Computed values

Crystal	System	Method	Y–O(carboxyl) Wiberg bond index	Smallest Y–O(water) Wiberg bond index (WBI)	Maximum Y–OH₂ Wiberg bond index
[Y(C3H3O4)(H2O)7]2+ cation in aqueous media	square antiprismatic, singlet, ligand bound by 1 carboxyl O, protonated at carboxyl O; ligand, in any protonation state: malonate	ωB97M-V/SMD//B3LYP-D4 with no outer waters	0.41	0.30	0.33